Relaxed structures from a DFT study of Ga on Sb's site next to Ga on Sb's site in GaSb (F-43m)

They can include metastable forms and reference structures, such as a clean host or a free molecule. Learned potentials proposed many of the starting structures, and made any amorphous part.

A periodic cell (Ga130Sb126, charge -2), relaxed in HSE06:
256
Lattice="-12.2812 12.2812 12.2812 12.2812 -12.2812 12.2812 12.2812 12.2812 -12.2812" pbc="T T T"
Sb 10.745 10.745 -10.746
Ga 9.213 9.206 -9.208
Sb 7.677 10.744 -7.678
Sb 13.819 10.737 -7.677
Ga 9.207 6.145 -6.138
Ga 15.35 6.155 -6.13
Ga 12.277 9.209 -6.139
Ga 9.214 12.285 -6.147
Ga 6.139 15.361 -6.137
Sb 4.604 4.605 -4.606
Sb 10.742 4.614 -4.594
Sb 16.886 4.605 -4.602
Sb 7.672 7.677 -4.604
Sb 13.811 7.68 -4.593
Sb 10.744 10.747 -4.605
Sb 7.683 13.817 -4.618
Sb 4.601 16.883 -4.596
Ga 3.069 3.07 -3.068
Ga 9.208 3.07 -3.067
Ga 6.133 6.146 -3.066
Ga 12.277 6.146 -3.059
Ga 9.204 9.216 -3.065
Ga 6.135 12.285 -3.09
Ga 9.195 15.362 -3.067
Ga 3.081 21.477 -3.067
Ga 3.069 15.35 -3.038
Ga 6.133 18.414 -3.045
Sb 4.611 13.776 -1.552
Sb 16.885 1.535 -1.531
Sb 1.537 4.61 -1.532
Sb 7.672 4.606 -1.533
Sb 13.816 4.604 -1.531
Sb 4.602 7.685 -1.537
Sb 10.741 7.68 -1.528
Sb 1.567 10.76 -1.537
Sb 7.668 10.75 -1.541
Sb 10.735 13.817 -1.536
Sb 7.634 16.844 -1.511
Sb 4.562 19.916 -1.511
Sb 1.536 23.017 -1.536
Ga 15.347 -0.002 0.002
Ga 21.493 0 0.007
Ga 0.003 3.072 0.002
Ga 6.136 3.068 0.002
Ga 12.278 3.066 0.002
Ga 18.422 3.074 0.002
Ga 9.208 6.14 0.006
Ga 15.355 6.141 0.002
Ga 3.066 6.156 0.003
Ga 6.134 9.223 0.01
Ga 12.281 9.212 0.007
Ga 0.01 9.257 -0.004
Ga 9.2 12.281 0.007
Ga 0 21.481 0.007
Ga 3.002 12.373 0.055
Ga 0.091 15.283 0.055
Ga 6.018 15.346 0.066
Ga 3.064 18.299 0.066
Ga 4.717 16.999 1.319
Ga 1.575 13.857 1.357
Sb 16.883 -1.536 1.538
Sb 1.538 1.531 1.532
Sb 7.67 1.527 1.534
Sb 13.812 1.531 1.539
Sb 19.956 1.539 1.538
Sb -1.53 4.614 1.536
Sb 4.601 4.61 1.533
Sb 10.745 4.602 1.538
Sb 16.896 4.615 1.54
Sb 1.538 7.7 1.535
Sb 7.673 7.677 1.534
Sb 13.82 7.676 1.538
Sb 10.744 10.746 1.535
Sb 4.592 10.769 1.505
Sb 7.657 13.811 1.518
Sb 1.53 19.938 1.518
Sb -1.437 10.844 1.568
Ga -3.01 9.271 3.049
Ga 0.216 12.498 3.004
Ga 5.968 18.25 3.048
Ga 0.005 -0.005 3.07
Ga 6.131 -0.016 3.064
Ga 12.268 -0.013 3.069
Ga 18.42 0.001 3.073
Ga -3.066 3.077 3.07
Ga 3.068 3.07 3.068
Ga 9.206 3.064 3.07
Ga 15.354 3.073 3.073
Ga 6.135 6.145 3.07
Ga 12.282 6.139 3.073
Ga 0.008 6.158 3.066
Ga 3.084 9.243 3.068
Ga 9.206 9.213 3.073
Ga 6.127 12.28 3.064
Ga 2.836 15.118 3.057
Ga 9.178 15.34 3.068
Ga -3.039 15.365 3.068
Ga -0.001 18.409 3.064
Ga 3.059 21.46 3.068
Sb 7.668 -1.548 4.602
Sb 13.811 -1.538 4.605
Sb -1.529 1.537 4.599
Sb 4.6 1.529 4.6
Sb 10.743 1.531 4.605
Sb 16.886 1.537 4.608
Sb -4.601 4.613 4.605
Sb 1.535 4.611 4.603
Sb 7.667 4.604 4.599
Sb 13.817 4.605 4.608
Sb -1.527 7.695 4.602
Sb 4.601 7.683 4.604
Sb 10.743 7.677 4.603
Sb 7.668 10.749 4.605
Sb -4.587 10.755 4.602
Sb 1.536 10.778 4.591
Sb -1.503 13.817 4.591
Sb 4.611 13.842 4.604
Sb 10.736 13.819 4.604
Sb -4.599 16.883 4.604
Sb 1.561 16.893 4.604
Sb 7.662 16.893 4.608
Sb 4.611 19.944 4.608
Sb -1.533 19.95 4.605
Ga 6.127 -3.078 6.141
Ga 12.269 -3.075 6.136
Ga 18.416 -3.074 6.133
Ga 3.067 -0.006 6.141
Ga 9.206 -0.012 6.136
Ga 15.343 0.003 6.145
Ga 0 3.075 6.14
Ga 6.134 3.064 6.135
Ga 12.283 3.062 6.145
Ga 3.072 6.146 6.142
Ga 9.207 6.135 6.133
Ga 15.361 6.139 6.145
Ga -3.066 6.156 6.138
Ga -6.126 9.216 6.138
Ga 0.018 9.232 6.131
Ga 6.144 9.208 6.143
Ga 12.285 9.215 6.134
Ga -3.049 12.299 6.131
Ga 3.087 12.272 6.138
Ga 9.209 12.277 6.142
Ga -6.136 15.353 6.142
Ga -0.009 15.369 6.138
Ga 6.155 15.351 6.151
Sb 10.748 -7.674 7.683
Sb 7.675 -4.606 7.676
Sb 13.813 -4.611 7.666
Sb 4.607 -1.533 7.683
Sb 10.747 -1.533 7.677
Sb 16.886 -1.544 7.663
Sb 1.534 1.535 7.676
Sb 7.669 1.532 7.666
Sb 13.817 1.536 7.685
Sb -1.538 4.609 7.674
Sb 4.604 4.605 7.675
Sb 10.736 4.605 7.663
Sb -4.612 7.67 7.685
Sb 1.531 7.679 7.678
Sb 7.677 7.672 7.677
Sb 13.816 7.683 7.663
Sb -7.672 10.743 7.674
Sb -1.533 10.748 7.674
Sb 4.613 10.743 7.687
Sb 10.746 10.744 7.676
Sb -4.602 13.813 7.678
Sb 1.539 13.821 7.665
Sb 7.68 13.811 7.689
Ga 9.215 -9.213 9.217
Ga 6.14 -6.141 9.211
Ga 12.28 -6.133 9.217
Ga 3.068 -3.066 9.217
Ga 9.211 -3.07 9.211
Ga 15.338 -3.067 9.202
Ga -0.007 0.005 9.214
Ga 6.148 -0.001 9.217
Ga 12.279 -0.001 9.228
Ga 3.07 3.07 9.213
Ga 9.214 3.057 9.202
Ga -0.009 6.144 9.214
Ga 6.145 6.134 9.215
Ga 12.285 6.136 9.191
Ga -3.072 9.21 9.21
Ga 3.07 9.209 9.215
Ga 9.216 9.204 9.216
Ga -6.137 12.273 9.214
Ga 0.004 12.286 9.204
Ga 6.146 12.277 9.222
Ga 3.068 15.35 9.209
Sb 4.61 1.538 10.749
Sb 10.76 1.568 10.744
Sb 1.529 4.605 10.747
Sb 7.685 4.603 10.744
Sb 13.776 4.611 10.729
Sb 4.606 7.672 10.748
Sb 10.75 7.669 10.74
Sb 1.528 10.743 10.748
Sb -7.677 13.811 10.747
Sb -1.539 13.81 10.748
Sb 10.75 -10.748 10.751
Sb 7.679 -7.671 10.751
Sb 4.61 -4.601 10.751
Sb 10.755 -4.588 10.756
Sb 1.533 -1.531 10.751
Sb 7.693 -1.526 10.756
Sb -1.558 7.663 10.756
Sb -4.619 10.724 10.756
Sb 7.679 10.742 10.753
Ga 9.218 -6.129 12.28
Ga 6.152 -3.063 12.28
Ga 3.072 0.004 12.284
Ga 9.256 0.011 12.277
Ga -0.015 3.073 12.282
Ga 6.155 3.067 12.284
Ga -3.12 6.125 12.282
Ga 3.068 6.137 12.283
Ga 9.223 6.134 12.291
Ga -6.156 9.161 12.282
Ga -0.014 9.202 12.279
Ga 6.14 9.209 12.287
Ga -9.208 12.267 12.282
Ga -3.079 12.267 12.279
Sb 7.707 -4.574 13.821
Sb 4.613 -1.529 13.817
Sb 1.53 1.538 13.813
Sb 7.7 1.538 13.816
Sb -1.559 4.6 13.815
Sb 4.609 4.601 13.814
Sb 10.768 4.593 13.787
Sb 1.527 7.67 13.816
Sb 7.676 7.674 13.815
Sb -7.681 10.723 13.815
Sb -1.557 10.725 13.819
Sb -4.682 7.599 13.853
Ga 6.161 -6.119 15.349
Ga 6.158 0.009 15.347
Ga 3.07 3.068 15.349
Ga -0.017 6.131 15.346
Ga -3.114 9.168 15.335
Ga 3.077 -3.066 15.351
Ga -0.006 0.005 15.351
Ga 6.145 6.136 15.351
Ga 3.063 9.207 15.351
Sb 4.612 -4.6 16.886
Sb 1.536 -1.528 16.881
Sb 4.611 1.536 16.884
Sb 1.529 4.6 16.881
Sb -1.548 7.669 16.883
Sb 4.603 7.668 16.88
Ga 3.075 0.001 18.421
Ga -0.006 3.068 18.423
Ga -3.078 6.128 18.422
Ga 3.064 6.134 18.416
Sb 1.535 1.534 19.957
Ga 0.004 -0.006 21.495

A periodic cell (Ga130Sb126, charge -3, net moment 1 μB), relaxed in HSE06:
256
Lattice="-12.2812 12.2812 12.2812 12.2812 -12.2812 12.2812 12.2812 12.2812 -12.2812" pbc="T T T"
Ga 12.278 12.281 -9.211
Sb 7.677 10.741 -7.679
Ga 12.275 9.202 -6.148
Ga 9.208 12.282 -6.144
Sb 16.886 4.607 -4.604
Sb 7.675 7.673 -4.607
Sb 13.815 7.673 -4.608
Sb 4.61 10.748 -4.612
Sb 10.742 10.744 -4.609
Sb 7.676 13.825 -4.61
Ga 21.484 3.072 -3.068
Ga 6.134 6.136 -3.075
Ga 12.272 6.131 -3.08
Ga 3.072 9.219 -3.07
Ga 9.203 9.209 -3.073
Ga 15.349 9.205 -3.068
Ga 6.14 12.289 -3.073
Ga 12.279 12.276 -3.072
Sb 16.891 1.533 -1.529
Sb 1.534 4.608 -1.533
Sb 7.675 4.604 -1.538
Sb 13.815 4.603 -1.538
Sb 4.605 7.675 -1.536
Sb 10.74 7.671 -1.539
Sb 1.541 10.748 -1.54
Sb 7.674 10.75 -1.534
Sb 13.81 10.743 -1.535
Sb 4.604 13.822 -1.538
Sb 1.53 16.884 -1.532
Ga 21.489 -0.001 0.004
Ga -0.006 3.079 0.008
Ga 6.138 3.066 -0.007
Ga 12.275 3.063 -0.009
Ga 18.419 3.077 0.004
Ga 3.072 6.14 0.008
Ga 9.203 6.138 -0.002
Ga 15.349 6.142 -0.005
Ga 0.006 9.226 0.016
Ga 6.135 9.213 0.002
Ga 12.275 9.205 -0.006
Ga 3.06 12.292 0.003
Ga 9.213 12.283 0
Ga 6.143 15.364 -0.012
Ga 3.074 18.428 -0.015
Sb 1.535 1.536 1.536
Sb 7.677 1.532 1.53
Sb 13.816 1.535 1.534
Sb 19.958 1.541 1.539
Sb -1.536 4.62 1.538
Sb 4.61 4.599 1.537
Sb 10.742 4.601 1.533
Sb 16.89 4.617 1.539
Sb 1.541 7.67 1.537
Sb 7.674 7.677 1.539
Sb 13.81 7.676 1.532
Sb 4.599 10.747 1.536
Sb 10.748 10.748 1.537
Sb 1.518 13.814 1.538
Sb 7.673 13.82 1.531
Sb 4.603 16.89 1.53
Sb 1.538 19.958 1.532
Sb -1.539 23.022 1.538
Sb -1.556 16.853 1.573
Ga 9.208 -3.066 3.07
Ga 6.142 0 3.071
Ga 12.278 0 3.07
Ga 18.423 0 3.07
Ga -3.074 3.089 3.075
Ga 3.072 3.068 3.078
Ga 9.208 3.067 3.071
Ga 15.351 3.078 3.066
Ga 6.14 6.137 3.078
Ga 12.28 6.139 3.065
Ga -0.005 6.156 3.09
Ga 3.06 9.214 3.081
Ga 9.213 9.211 3.072
Ga -0.046 12.281 3.07
Ga 6.136 12.281 3.07
Ga 3.06 15.349 3.06
Ga -0.005 18.407 3.051
Sb 4.61 -4.599 4.604
Sb 10.742 -4.601 4.608
Sb 1.535 -1.536 4.605
Sb 7.677 -1.531 4.611
Sb 13.816 -1.535 4.607
Sb -1.539 1.541 4.603
Sb 4.609 1.532 4.613
Sb 10.743 1.533 4.611
Sb 16.891 1.542 4.603
Sb 1.539 4.605 4.609
Sb 7.676 4.601 4.614
Sb 13.812 4.607 4.607
Sb -1.556 7.71 4.568
Sb 4.604 7.673 4.611
Sb 10.748 7.675 4.609
Sb 1.518 10.749 4.603
Sb 7.673 10.742 4.61
Ga -4.546 10.786 4.566
Sb -1.539 13.835 4.623
Sb 4.599 13.815 4.604
Sb -4.577 16.851 4.593
Sb 1.541 16.892 4.604
Sb 7.673 16.886 4.602
Sb -1.536 19.943 4.603
Ga -3.158 12.205 5.997
Ga 9.203 -6.138 6.143
Ga 15.349 -6.142 6.146
Ga 6.138 -3.066 6.148
Ga 12.275 -3.063 6.15
Ga 18.42 -3.077 6.137
Ga 3.07 -0.005 6.148
Ga 15.354 0.008 6.138
Ga -0.004 3.076 6.145
Ga 12.278 3.074 6.146
Ga 18.428 3.09 6.131
Ga -3.067 6.189 6.134
Ga 15.362 6.159 6.118
Ga -0.027 9.211 6.141
Ga 12.294 9.219 6.132
Ga 3.06 12.271 6.138
Ga 9.213 12.279 6.141
Ga 0.006 15.336 6.125
Ga 6.135 15.349 6.139
Ga -3.088 18.402 6.13
Ga 3.072 18.422 6.133
Ga 9.207 0.004 6.159
Ga 6.147 3.061 6.161
Ga 3.074 6.134 6.156
Ga 9.216 6.136 6.15
Ga 6.143 9.199 6.153
Sb -4.642 7.748 7.603
Sb -1.556 10.784 7.642
Sb -4.577 13.804 7.641
Sb 10.74 -7.671 7.68
Sb 7.675 -4.604 7.679
Sb 13.815 -4.603 7.679
Sb 4.608 -1.531 7.687
Sb 10.745 -1.533 7.69
Sb 1.531 1.537 7.677
Sb 7.676 1.531 7.704
Sb 13.82 1.539 7.675
Sb -1.543 4.623 7.667
Sb 4.609 4.598 7.693
Sb 10.738 4.597 7.693
Sb 16.89 4.623 7.669
Sb 1.53 7.679 7.673
Sb 7.673 7.658 7.693
Sb 13.821 7.679 7.673
Sb 4.603 10.741 7.679
Sb 10.747 10.743 7.677
Sb 1.541 13.815 7.681
Sb 7.673 13.813 7.675
Sb -1.534 16.878 7.667
Ga 15.349 -9.205 9.209
Ga 6.134 -6.136 9.216
Ga 12.272 -6.13 9.221
Ga 9.193 -3.06 9.231
Ga 12.276 0.02 9.226
Ga 3.08 3.048 9.229
Ga -3.065 3.08 9.207
Ga 15.355 3.085 9.204
Ga 0.004 6.138 9.214
Ga 12.285 6.144 9.208
Ga -6.116 6.183 9.169
Ga -3.067 9.218 9.162
Ga 3.074 9.196 9.218
Ga 9.216 9.201 9.215
Ga -6.138 12.295 9.168
Ga -0.005 12.262 9.196
Ga 6.14 12.274 9.214
Ga -3.088 15.341 9.191
Ga 3.072 15.344 9.211
Ga 6.143 -0.014 9.254
Ga 9.214 3.063 9.259
Ga 6.165 6.098 9.253
Sb 7.675 -7.672 10.747
Sb -1.534 1.539 10.745
Sb -4.608 4.623 10.729
Sb 1.54 4.602 10.75
Sb -7.672 7.683 10.729
Sb -1.543 7.685 10.729
Sb 1.539 10.743 10.747
Sb 13.812 10.745 10.745
Sb -4.606 10.75 10.718
Sb -7.673 13.813 10.735
Sb -1.536 13.814 10.732
Sb 10.742 -10.743 10.75
Sb 4.608 -4.597 10.755
Sb 10.747 -4.596 10.755
Sb 7.704 -1.522 10.782
Sb 4.616 1.543 10.775
Sb 10.725 1.498 10.78
Sb 7.639 4.533 10.819
Sb 4.609 7.659 10.753
Sb 10.738 7.659 10.755
Sb 7.676 10.738 10.751
Ga 9.193 -6.121 12.292
Ga 6.14 -3.052 12.299
Ga 3.089 -0.023 12.282
Ga 0.013 3.062 12.29
Ga 12.254 3.071 12.281
Ga -3.065 6.145 12.272
Ga 3.08 6.123 12.304
Ga 9.214 6.092 12.288
Ga -6.134 9.22 12.262
Ga -0.003 9.207 12.276
Ga 6.147 9.191 12.291
Ga 12.278 9.206 12.278
Ga -9.211 12.286 12.274
Ga -3.075 12.277 12.263
Ga 3.072 12.274 12.284
Ga 9.123 0.077 12.424
Ga 6.218 2.881 12.47
Sb 7.704 -4.57 13.829
Sb 10.742 -1.553 13.799
Sb 4.635 -1.502 13.85
Sb 1.554 1.532 13.82
Sb -1.534 4.607 13.813
Sb 4.616 4.576 13.809
Sb 7.676 7.648 13.82
Sb -4.605 7.681 13.808
Sb 1.531 7.675 13.815
Sb -7.672 10.749 13.809
Sb -1.539 10.748 13.811
Sb 4.609 10.739 13.819
Ga 7.736 1.495 13.856
Ga 6.143 -6.097 15.338
Ga 3.089 -3.07 15.328
Ga 9.123 2.927 15.275
Ga -3.068 3.07 15.35
Ga -6.141 6.144 15.344
Ga -9.209 9.214 15.344
Ga 9.207 9.193 15.347
Ga 9.123 -2.927 15.428
Ga 0.016 0 15.352
Ga 6.31 0 15.351
Ga 3.089 3.07 15.375
Ga -0.002 6.142 15.357
Ga 6.143 6.098 15.365
Ga 3.07 9.204 15.356
Sb 7.676 -7.647 16.883
Sb 4.616 -4.576 16.894
Sb 1.554 -1.532 16.883
Sb -1.533 1.534 16.885
Sb 4.635 1.502 16.853
Sb 1.529 4.606 16.89
Sb 4.608 7.664 16.883
Ga 6.218 -2.881 18.233
Ga 3.089 0.023 18.421
Ga -0.005 3.077 18.428
Ga 6.14 3.053 18.404
Sb 4.616 -1.542 19.928
Sb 4.609 4.597 19.949
Sb 1.529 1.539 19.957
Ga 3.08 -3.048 21.474
Ga -0.002 0.006 21.494

A periodic cell (Ga130Sb126, charge -3, net moment 1 μB), relaxed in DD-r2SCAN (6.5% exact exchange):
256
Lattice="-12.2437 12.2437 12.2437 12.2437 -12.2437 12.2437 12.2437 12.2437 -12.2437" pbc="T T T"
Sb 7.654 10.708 -7.655
Ga 12.238 9.173 -6.129
Ga 9.181 12.244 -6.125
Ga 6.129 15.324 -6.131
Sb 16.835 4.592 -4.59
Sb 7.653 7.648 -4.593
Sb 13.773 7.649 -4.593
Sb 4.596 10.715 -4.597
Sb 10.711 10.711 -4.595
Sb 7.653 13.782 -4.596
Ga 21.419 3.063 -3.058
Ga 6.116 6.117 -3.065
Ga 12.234 6.111 -3.072
Ga 3.062 9.191 -3.06
Ga 9.176 9.18 -3.064
Ga 15.303 9.177 -3.059
Ga 12.244 12.238 -3.061
Ga 6.122 12.25 -3.064
Ga 3.065 15.319 -3.067
Sb 16.84 1.529 -1.525
Sb 1.529 4.595 -1.528
Sb 7.653 4.589 -1.535
Sb 13.773 4.589 -1.533
Sb 10.708 7.648 -1.535
Sb 4.591 7.651 -1.531
Sb 1.534 10.715 -1.534
Sb 7.651 10.716 -1.53
Sb 13.771 10.71 -1.529
Sb 4.59 13.779 -1.533
Sb 1.525 16.832 -1.527
Ga 21.425 0 0.004
Ga -0.006 3.07 0.008
Ga 6.12 3.057 -0.007
Ga 12.238 3.053 -0.009
Ga 18.364 3.068 0.004
Ga 3.062 6.123 0.008
Ga 9.176 6.119 -0.002
Ga 15.303 6.124 -0.005
Ga 0.001 9.201 0.019
Ga 6.117 9.185 0.002
Ga 12.24 9.176 -0.006
Ga 9.186 12.245 0
Ga 3.05 12.254 0.004
Ga 6.125 15.317 -0.012
Ga 3.065 18.372 -0.015
Sb 1.531 1.532 1.531
Sb 7.654 1.527 1.525
Sb 13.775 1.53 1.529
Sb 19.898 1.536 1.534
Sb -1.531 4.606 1.533
Sb 4.596 4.586 1.532
Sb 10.711 4.588 1.528
Sb 16.839 4.603 1.535
Sb 1.534 7.649 1.533
Sb 7.651 7.653 1.534
Sb 13.771 7.654 1.528
Sb 4.585 10.714 1.532
Sb 10.717 10.715 1.532
Sb 1.513 13.771 1.534
Sb 7.651 13.778 1.527
Sb 4.59 16.838 1.526
Sb 1.533 19.895 1.528
Sb -1.533 22.951 1.533
Sb -1.554 16.798 1.568
Ga -0.007 18.349 3.041
Ga 9.181 -3.058 3.061
Ga -0.002 0 3.061
Ga 6.124 0 3.061
Ga 12.241 0 3.061
Ga 18.368 0 3.061
Ga -3.064 3.079 3.065
Ga 3.063 3.059 3.069
Ga 9.181 3.058 3.062
Ga 15.306 3.068 3.057
Ga -0.007 6.139 3.081
Ga 6.122 6.119 3.068
Ga 12.244 6.121 3.055
Ga 3.05 9.186 3.072
Ga 9.186 9.183 3.063
Ga -0.048 12.244 3.061
Ga 6.118 12.244 3.061
Ga 3.05 15.301 3.051
Ga -4.541 10.757 4.548
Sb 4.596 -4.586 4.59
Sb 10.711 -4.588 4.594
Sb 1.531 -1.532 4.591
Sb 7.654 -1.527 4.597
Sb 13.775 -1.53 4.593
Sb -1.533 1.536 4.59
Sb 4.596 1.528 4.598
Sb 10.711 1.529 4.597
Sb 16.84 1.537 4.589
Sb 1.533 4.592 4.595
Sb 7.653 4.587 4.599
Sb 13.772 4.594 4.593
Sb 4.59 7.65 4.597
Sb -1.554 7.689 4.554
Sb 10.716 7.652 4.595
Sb 1.513 10.716 4.588
Sb 7.651 10.709 4.596
Sb -1.543 13.789 4.606
Sb 4.585 13.773 4.59
Sb -4.562 16.797 4.576
Sb 1.534 16.839 4.59
Sb -1.531 19.881 4.589
Ga -3.156 12.158 5.972
Ga 9.176 -6.119 6.125
Ga 15.303 -6.124 6.128
Ga 6.12 -3.057 6.129
Ga 12.238 -3.053 6.131
Ga 18.364 -3.068 6.118
Ga 3.062 -0.005 6.13
Ga 9.179 0.004 6.14
Ga 15.307 0.007 6.12
Ga -0.002 3.066 6.126
Ga 6.129 3.052 6.141
Ga 12.241 3.065 6.127
Ga 3.065 6.116 6.137
Ga 9.189 6.118 6.131
Ga 15.317 6.142 6.099
Ga -3.057 6.17 6.115
Ga -0.027 9.183 6.122
Ga 6.125 9.171 6.134
Ga 12.258 9.191 6.113
Ga 3.05 12.233 6.119
Ga 9.186 12.242 6.122
Ga 0.001 15.286 6.104
Ga 6.117 15.302 6.12
Ga -3.079 18.344 6.11
Ga 3.062 18.365 6.114
Sb -1.537 4.608 7.644
Sb 16.839 4.608 7.645
Sb -4.626 7.726 7.579
Sb 1.525 7.656 7.649
Sb 13.781 7.656 7.649
Sb -1.554 10.751 7.616
Sb -4.562 13.758 7.614
Sb -1.53 16.825 7.643
Sb 10.708 -7.648 7.657
Sb 7.653 -4.589 7.657
Sb 13.773 -4.589 7.656
Sb 4.595 -1.527 7.664
Sb 10.713 -1.528 7.667
Sb 1.528 1.532 7.655
Sb 7.653 1.526 7.68
Sb 13.777 1.533 7.653
Sb 4.596 4.584 7.669
Sb 10.706 4.582 7.669
Sb 7.651 7.634 7.67
Sb 4.59 10.708 7.655
Sb 10.716 10.71 7.653
Sb 1.534 13.772 7.656
Sb 7.651 13.771 7.652
Ga -6.097 6.165 9.14
Ga -3.057 9.19 9.135
Ga -6.118 12.257 9.14
Ga 15.303 -9.177 9.181
Ga 6.116 -6.117 9.188
Ga 12.234 -6.111 9.194
Ga 9.165 -3.049 9.205
Ga 6.126 -0.013 9.226
Ga 12.237 0.02 9.2
Ga 3.074 3.038 9.203
Ga -3.055 3.07 9.179
Ga 9.187 3.054 9.231
Ga 0.005 6.119 9.186
Ga 6.147 6.079 9.226
Ga 12.249 6.125 9.18
Ga 3.065 9.168 9.189
Ga 9.189 9.174 9.187
Ga -0.007 12.224 9.166
Ga 6.122 12.237 9.186
Ga -3.079 15.292 9.161
Ga 3.062 15.296 9.182
Sb 10.711 -10.711 10.717
Sb 7.653 -7.648 10.716
Sb 4.596 -4.583 10.722
Sb 10.714 -4.581 10.724
Sb -1.527 1.534 10.713
Sb 4.607 1.539 10.746
Sb -4.593 4.609 10.696
Sb 1.537 4.588 10.717
Sb 4.596 7.635 10.721
Sb 10.706 7.635 10.722
Sb -7.648 7.659 10.697
Sb -1.538 7.661 10.697
Sb -4.591 10.717 10.686
Sb 1.533 10.71 10.713
Sb 7.653 10.705 10.718
Sb 13.772 10.712 10.711
Sb -7.648 13.77 10.702
Sb -1.531 13.772 10.699
Sb 7.682 -1.514 10.752
Sb 10.69 1.493 10.75
Sb 7.618 4.518 10.787
Ga 3.084 -0.024 12.247
Ga 12.217 3.061 12.244
Ga -3.055 6.126 12.235
Ga -6.115 9.192 12.225
Ga -0.002 9.179 12.239
Ga 12.242 9.178 12.24
Ga -9.182 12.248 12.236
Ga -3.064 12.239 12.226
Ga 3.063 12.236 12.246
Ga 9.165 -6.1 12.256
Ga 6.123 -3.043 12.262
Ga 0.015 3.052 12.253
Ga 3.074 6.102 12.267
Ga 9.187 6.074 12.251
Ga 6.129 9.163 12.253
Ga 9.087 0.085 12.394
Ga 6.207 2.869 12.436
Sb 7.682 -4.553 13.79
Sb 4.63 -1.493 13.811
Sb 10.701 -1.545 13.76
Sb 1.551 1.527 13.778
Ga 7.703 1.487 13.818
Sb -1.527 4.592 13.771
Sb 4.607 4.559 13.766
Sb 7.653 7.625 13.778
Sb -4.59 7.657 13.767
Sb 1.528 7.65 13.773
Sb -7.648 10.716 13.768
Sb -1.533 10.715 13.769
Sb 4.596 10.706 13.777
Ga 9.087 2.911 15.219
Ga 6.126 -6.079 15.291
Ga 3.084 -3.058 15.281
Ga 0.017 0 15.305
Ga 6.306 0 15.305
Ga -3.058 3.061 15.303
Ga 3.084 3.058 15.329
Ga -6.122 6.125 15.298
Ga 0 6.122 15.311
Ga 6.126 6.079 15.318
Ga -9.18 9.185 15.297
Ga 3.062 9.175 15.309
Ga 9.179 9.165 15.301
Ga 9.087 -2.911 15.39
Sb 7.653 -7.625 16.831
Sb 4.607 -4.559 16.843
Sb 1.551 -1.527 16.832
Sb -1.527 1.529 16.834
Sb 4.63 1.493 16.798
Sb -4.593 4.591 16.832
Sb 1.527 4.59 16.838
Sb 4.595 7.64 16.831
Ga 6.207 -2.869 18.173
Ga 6.123 3.043 18.348
Ga 3.084 0.024 18.363
Ga -0.004 3.067 18.372
Sb 4.607 -1.539 19.864
Sb 1.527 1.534 19.895
Sb 4.596 4.583 19.887
Ga 3.074 -3.038 21.407
Ga 0 0.006 21.427
